crystal & symmetry & method & remark & result \\
\hline
tetragonal ZrTi$_{2}$InN & No. 123 & r²SCAN & - & density of states at the Fermi energy 0.45 per eV per atom \\
Ta2GaC & R3m & r²SCAN & metallic, and in good metals electrons carry most of the heat & carrier thermal conductivity at 300 K according to the Wiedemann–Franz law 46 W/(m·K); ratio of bulk to shear moduli (K/G) 1.71; speed of longitudinal sound waves 5.39 km s⁻¹; transverse acoustic velocity 3.09 km s⁻¹; v$_{m}$ 3.43 km s⁻¹; Debye temperature θ$_{D}$ 422 K; glass limit of κ$_{lat}$ 1.1 W/(m·K) \\
Na3TcO4 & P2/c & r²SCAN & - & technetium 4d occupation number per atom 4.6; centroid of the occupied Tc 4d PDOS (E$_{VBM}$ = 0) -4.59 eV; oxygen 2p occupation number per atom 5.0; centroid of the occupied O 2p PDOS (E$_{VBM}$ = 0) -3.80 eV \\
orthorhombic CaZn$_{2}$Ga & No. 38 & r²SCAN & - & interband contribution to ε$_{2}$ at 0.5 eV 49; interband contribution to ε$_{2}$ at 0.75 eV 41; interband contribution to ε$_{2}$ at 1 eV 35; interband contribution to ε$_{2}$ at 1.25 eV 32; interband contribution to ε$_{2}$ at 1.5 eV 33; interband contribution to ε$_{2}$ at 2 eV 22 \\